{"compound": "Ti4Ta2C5 (titanium tantalum carbide)", "space_group": "C2/m", "method": "DFT (PBEsol)", "DOS near EF (about ±0.4 eV) [states/eV per atom]": 0.323}
{"compound": "YMnB4 (yttrium manganese boride)", "space_group": "Pbam", "system": "Ni on the Mn site (Ni(Mn)), 1 out of 8", "method": "r2SCAN meta-GGA", "DOS near EF (about ±0.4 eV) [states/eV per atom]": 0.234, "near-EF spin polarization [%]": 9.15, "net spin magnetisation per cell [μ_B]": 13.13, "largest local magnetic moment (spin contribution) [μ_B]": 2.412}
{"compound": "Fe4GaGe3 (iron gallium germanide)", "space_group": "R3", "system": "neutral Fe vacancy (V(Fe)) (next to 6 Fe, 2 Ga and 5 Ge), simulation box of 32 atoms", "method": "r2SCAN meta-GGA", "DOS near EF (about ±0.4 eV) [states/eV per atom]": 0.540, "near-EF spin polarization [%]": -33.04, "net spin magnetisation per cell [μ_B]": 29.01, "largest local magnetic moment (spin contribution) [μ_B]": 2.435}
{"compound": "AlNiRu2SiTi", "space_group": "I4mm", "method": "LAK", "DOS near EF (about ±0.4 eV) [states/eV per atom]": 0.339}
{"compound": "La5SnGe2 (lanthanum tin germanide)", "space_group": "Fmmm", "system": "neutral Sn vacancy (V(Sn)), simulation box of 32 atoms", "method": "DFT (PBEsol)", "DOS near EF (about ±0.4 eV) [states/eV per atom]": 1.161}
{"compound": "C5FTi6", "space_group": "C2/m", "system": "neutral C vacancy (V(C)) (site 2 of 3), simulation box of 36 atoms", "method": "HSE06 hybrid DFT", "DOS near EF (about ±0.4 eV) [states/eV per atom]": 0.260}
{"compound": "Zr6VSb2 (zirconium vanadium antimonide)", "space_group": "P-62m", "method": "HSE06 hybrid DFT", "DOS near EF (about ±0.4 eV) [states/eV per atom]": 0.611}
{"compound": "YSc2ZrSb2", "space_group": "I4mm", "system": "Nb substituting for Zr, 1 in 5", "method": "DFT (PBEsol)", "DOS near EF (about ±0.4 eV) [states/eV per atom]": 1.028}